Simulation summary

formula  symmetry  case  theory  remark  result  observed
Al6As5P  No. 157  (10-10) facet, 18.1 Å film  SCAN  -  EA 3.8 eV  -
Ru2Sb2TeS  No. 4  (001) facet, 12.0 Å film  DFT (PBEsol)  doubtful: it includes the strain energy of another functional's geometry  surface formation energy 1.7 J/m^2  -
hafnium tin sulfide (HfSnS4)  No. 156  P-for-S substitution (P(S)) (site 3 of 4), 1 in 16  r2SCAN meta-GGA  doubtful: it includes the strain energy of another functional's geometry  ΔE_sub 3.0 eV  -
Bi2SSe2  No. 166  two-dimensional (2D) nanosheet, 1 layer  r2SCAN+rVV10  -  E_vac − E_VBM 6.2 eV  -
WMoSe4  Pmma  sheet, 2 layers  rev-vdW-DF2  doubtful  electron effective mass m* 0.70 m0  -
B3P2N  Cmcm  sheet, 2 layers  HSE06 hybrid DFT  -  calculated lowest direct band-gap energy E_dir 0.860 eV  -
mercury magnesium telluride (Hg2MgTe3)  No. 156  neutral Te monovacancy (V(Te)) (next to 4 Hg), 24-atom cell  DFT (PBE)  -  calculated maximum gap around the Fermi energy 0.421 eV; calculated energy of the lowest unoccupied state relative to the highest occupied state 0.421 eV  -
intermetallic Pd2Au  No. 63  (001) facet, 4.0 Å film  DFT (PBEsol)  -  DOS within ~0.2 eV of E_F 1.349 states/eV per atom  -
Zn4TeS3  No. 215  -  Stillinger-Weber (force field)  -  mean atomic volume 22 A^3/atom  -
TiCo6Si2Ge4  No. 187  -  PET-OMat-S (machine-learned potential)  -  bulk modulus B 180 GPa  -
titanium indium aluminum carbide (Ti6InAlC2)  No. 123  Si-for-Al substitution (Si(Al)), 1 in 4  r2SCAN meta-GGA  -  ΔE_sub -0.1 eV  -
chalcopyrite AgGaS2  I-42d  -  r2SCAN meta-GGA  -  calculated bandgap energy 1.5 eV  band gap 2.73 eV (chalcopyrite, 300 K)
fcc Ag  -  (001) facet, 6.1 Å film  MEAM (force field)  -  surface formation energy 1.0 J/m^2  Ag (Fm-3m): mean surface energy 1.14 J/m² (crystal-vapour)
Hf4ZrN5  I4/mmm  -  PET-OMat-S (machine-learned potential)  -  C44 103.1 GPa; ν_H 0.274  -
intermetallic RuCuAl4  No. 166  (11-20) facet, 6.1 Å film  vdW-DF2  -  DOS within ~0.2 eV of E_F 0.638 states/eV per atom  -
tantalum molybdenum selenide (TaMoSe4)  No. 59  two-dimensional (2D) nanosheet, 1 layer  PBE+D3(BJ)  -  ΔE_f -0.6 eV/atom  -
In2Si2O7  No. 12  Sb-for-Si substitution (Sb(Si)), 1 in 6  DFT (PBEsol)  -  length of lattice vector a 6.596 Å; lattice constant b 8.853 Å; c lattice constant 4.793 Å; average distance from the dopant site to its 4 nearest neighbors 1.963 Å; relative change in volume per atom 2.692 %  -
zinc-blende CdTe  F-43m  (110) surface, 11.3 Å film  PET-OMat-S (machine-learned potential)  -  surface formation energy 0.2 J/m^2  -
Tl3Br2I  P-6m2  -  WC  -  electron effective mass m* 0.22 m0  -
Ag2CuIn  I-4m2  (100) surface, 6.1 Å film  PBE+D3(BJ)  -  vacuum work function 4.1 eV  -
MgZn5S3Se3  No. 156  neutral Zn monovacancy (V(Zn)) (site 4 of 5), 36-atom cell  DFT (PBEsol)  -  average outward displacement of the defect's nearest neighbors -0.149 Å; largest displacement magnitude among host-lattice atoms 0.162 Å  -
Cd3SSe2  P-3m1  -  optB88-vdW  doubtful  DOS within ~0.2 eV of E_F 0.131 states/eV per atom  -
cadmium zinc oxide (CdZnO2)  No. 156  (11-20) facet, 5.2 Å film  PBE+D4  -  E_vac − E_VBM 5.8 eV  -
intermetallic TiTaCoAl3  No. 38  (010) facet, 5.6 Å film  DFT (PBEsol)  -  surface formation energy 2.0 J/m^2  -
barium calcium ruthenium oxide (BaCaRu2O6)  No. 225  -  r2SCAN meta-GGA  -  DOS within ~0.4 eV of E_F 0.279 states/eV per atom; spin polarization P close to the Fermi level -49.72 %; highest zone-center phonon frequency of the computed cell 688.5 cm⁻¹; largest on-site spin moment 1.156 μB  -
indium tungsten oxide (In6WO12)  No. 148  -  WC  doubtful: it includes the strain energy of another functional's geometry  ΔE_f -1.7 eV/atom  -
HfTi2Si3C6  No. 157  neutral Ti monovacancy (V(Ti)), 36-atom cell  DFT (PBE)  doubtful  calculated maximum gap around the Fermi energy 0.548 eV  -
delta′-Ti2N  -  (110) facet, 10.2 Å film  PW91  doubtful: it includes the strain energy of another functional's geometry  surface formation energy 2.9 J/m^2  -
Li2Pd2PtSN8  No. 12  -  PET-MAD-S 1.6 (machine-learned potential)  -  ΔE_f 0.8 eV/atom  -
GeSi2C2Sn  No. 156  neutral Si monovacancy (V(Si)) (next to 4 Ge), 36-atom cell  r2SCAN meta-GGA  -  DOS within ~0.4 eV of E_F 0.103 states/eV per atom  -
SnGeSi  No. 8  (010) facet, 8.3 Å film, hydrogen-capped  HSE06 hybrid DFT  -  calculated lowest direct band-gap energy E_dir 1.903 eV  -
magnesium cadmium selenide (MgCd4Se5)  No. 160  (11-20) facet, 8.7 Å film  PBEsol+D3  doubtful: it includes the strain energy of another functional's geometry  surface formation energy 0.5 J/m^2  -